Sn$_{2}$Ti$_{2}$SSe$_{7}$ [P1], neutral vacancy on the selenium sublattice (V$_{\mathrm{Se}}$) (site 4 of 5), 36-atom cell, chemical potentials of the pure elements by rVV10 → formation energy E$_{f}$ 0.56 eV